First-principles data

- ordered In0.125Al0.875N (space group Cm), Al-site Mo, an ordered alloy, on the 4b site with 4 N neighbours at a mean 1.90 Å: DD-RSH-CAM emission bandwidth at 300 K for electron capture by a center of charge +2 0.65 eV